Calculated properties

compound; symmetry; theory; result
Sr3CrTa2O9; P-3m1; r²SCAN+U; "unscreened free-electron (Drude) plasma energy 2.73 eV; minimum unscreened plasma energy over polarizations 2.59 eV; lowest plasmon energy 1.37 eV; optical transparency window width ΔE above the plasmon 2.32 eV; total solar absorptance of an opaque surface 73 %; T_lum (film thickness 10 nm) 96 %"
Ni2PtGe; P4/mmm, no. 123; r²SCAN; "unscreened free-electron (Drude) plasma energy 2.57 eV; minimum unscreened plasma energy over polarizations 2.41 eV; lowest plasmon energy 17.53 eV; plasmonic figure of merit −ε′/ε″ at 633 nm 0.24; total solar absorptance of an opaque surface 37 %; T_lum (film thickness 10 nm) 13 %"
AuZnIn; F-43m; r²SCAN; "unscreened free-electron (Drude) plasma energy 8.58 eV; lowest plasmon energy 8.52 eV; plasmonic figure of merit −ε′/ε″ at 633 nm 1.9; total solar absorptance of an opaque surface 20 %; T_lum (film thickness 10 nm) 35 %; average interband dielectric loss factor ε″ over the 800–2500 nm band 22"
La2Rh5C3; P4/mbm, no. 127; r²SCAN; "unscreened free-electron (Drude) plasma energy 2.28 eV; minimum unscreened plasma energy over polarizations 2.17 eV; lowest plasmon energy 10.82 eV; total solar absorptance of an opaque surface 47 %; T_lum (film thickness 10 nm) 27 %; hyperbolic bandwidth 0.00 eV"
V3RuIr2; P4/mmm, no. 123; r²SCAN; "unscreened free-electron (Drude) plasma energy 5.82 eV; minimum unscreened plasma energy over polarizations 4.23 eV; lowest plasmon energy 12.24 eV; total solar absorptance of an opaque surface 36 %; T_lum (film thickness 10 nm) 10 %; hyperbolic bandwidth 0.00 eV"
Sb2AsP; Pm, no. 6; r²SCAN+rVV10; "unscreened free-electron (Drude) plasma energy 2.13 eV; lowest plasmon energy 17.31 eV; total solar absorptance of an opaque surface 36 %; T_lum (film thickness 10 nm) 12 %; hyperbolic bandwidth 0.00 eV; average interband dielectric loss factor ε″ over the 800–2500 nm band 49"
SrMg2CoGa; P4/mmm, no. 123; r²SCAN; "unscreened free-electron (Drude) plasma energy 1.94 eV; minimum unscreened plasma energy over polarizations 1.83 eV; lowest plasmon energy 11.63 eV; total solar absorptance of an opaque surface 51 %; T_lum (film thickness 10 nm) 29 %; hyperbolic bandwidth 0.00 eV"
Sr2MgPd3Al4; P-4m2, no. 115; r²SCAN; "unscreened free-electron (Drude) plasma energy 5.07 eV; minimum unscreened plasma energy over polarizations 3.68 eV; lowest plasmon energy 12.63 eV; plasmonic figure of merit −ε′/ε″ at 633 nm 1.6; total solar absorptance of an opaque surface 26 %; T_lum (film thickness 10 nm) 45 %"
Ni5Zn; P-62m, no. 189; r²SCAN; "unscreened free-electron (Drude) plasma energy 5.49 eV; minimum unscreened plasma energy over polarizations 5.13 eV; lowest plasmon energy 13.35 eV; plasmonic figure of merit −ε′/ε″ at 633 nm 0.69; total solar absorptance of an opaque surface 30 %; T_lum (film thickness 10 nm) 25 %"
NiRh2Te2; Ibam; r²SCAN; "unscreened free-electron (Drude) plasma energy 2.94 eV; minimum unscreened plasma energy over polarizations 2.54 eV; lowest plasmon energy 19.27 eV; plasmonic figure of merit −ε′/ε″ at 633 nm 0.02; total solar absorptance of an opaque surface 41 %; T_lum (film thickness 10 nm) 20 %"
YMg2Pd; Cmcm, no. 63; r²SCAN; "unscreened free-electron (Drude) plasma energy 3.70 eV; minimum unscreened plasma energy over polarizations 2.95 eV; lowest plasmon energy 11.09 eV; plasmonic figure of merit −ε′/ε″ at 633 nm 0.61; total solar absorptance of an opaque surface 33 %; T_lum (film thickness 10 nm) 28 %"
Sc2WC3; Pbam, no. 55; r²SCAN; "unscreened free-electron (Drude) plasma energy 2.71 eV; minimum unscreened plasma energy over polarizations 1.80 eV; lowest plasmon energy 20.22 eV; total solar absorptance of an opaque surface 51 %; T_lum (film thickness 10 nm) 36 %; hyperbolic bandwidth 0.00 eV"